DFT results

Compound, Space group, Theory, Result
RbYbP4O12, P21/c, DFT-r2SCAN, mean Bader charge (Rb) 0.91 e; mean Bader charge (Yb) 2.35 e; mean Bader charge (P) 3.87 e; mean Bader charge (O) -1.56 e
LaPdAu, Cmcm, DFT-r2SCAN, mean Bader charge (La) 1.58 e; mean Bader charge (Pd) -0.86 e; mean Bader charge (Au) -0.73 e
Zr12AgAl3, P4/mmm, DFT-r2SCAN, mean Bader charge (Zr) 0.46 e; mean Bader charge (Ag) -1.72 e; mean Bader charge (Al) -1.27 e
BaMgAg2 intermetallic, R-3m, DFT-r2SCAN, mean Bader charge (Ba) 1.21 e; mean Bader charge (Mg) 1.32 e; mean Bader charge (Ag) -1.26 e